With r²SCAN+rVV10, we obtain for the reaction Si-O + H2 → Si-H + H-O of one molecule with one Si-O bond in vitreous MgSiO3 (at a typical 1.63 Å Si–O bond (attacked Si with CN = 4 to O, leaving O bound to 1 Si + 2 Mg, angles 117° and 125° to the bond), initial state with the molecule next to it) (remark: a learned potential made the glass) an internuclear distance r between the attacked silicon and the leaving oxygen of 1.64 Å, an internuclear distance r between the target silicon and the molecule's hydrogen atom that attacks it of 3.19 Å, a r(attacking H···transferred H) of 0.75 Å and a separation between the departing oxygen and the hydrogen being transferred of 2.01 Å.
Calculations on the reaction Si-O + HCl → Si-Cl + H-O of one molecule with one Si-O bond in amorphous SiO2 of ordinary density, built by bond switching (at one 1.64 Å bond picked for a low transition state, with the attacked Si bonded to 4 O, and the leaving O to 2 Si at an angle of 113° to the bond, in the product) with r²SCAN+rVV10 (remark: the glass is a bond-switching model) yield an internuclear distance r between the attacked silicon and the leaving oxygen of 3.51 Å, a Si–Cl distance (attacked atom to the molecule's Cl) of 2.07 Å, a distance of the transferred hydrogen atom from the molecule's chlorine atom of 1.93 Å and a separation between the departing oxygen and the hydrogen being transferred of 0.97 Å.
With r²SCAN+rVV10, we obtain for the reaction Si-O + HBr → Si-Br + H-O of one molecule with one Si-O bond in vitreous HfSiO4 (at one Si–O bond, 1.61 Å long, picked to give a low transition state, the attacked Si bound to 4 O and the leaving O bound to 1 Si and 1 Hf at 109° to the bond, with the molecule beside it prior to reaction) (remark: a learned potential made the glass; other bonds change too; the molecule is no longer intact at the start) an internuclear distance r between the attacked silicon and the leaving oxygen of 1.67 Å, a Si–Br distance (attacked atom to the molecule's Br) of 3.55 Å, a distance of the transferred hydrogen atom from the molecule's bromine atom of 1.88 Å and a separation between the departing oxygen and the hydrogen being transferred of 1.02 Å.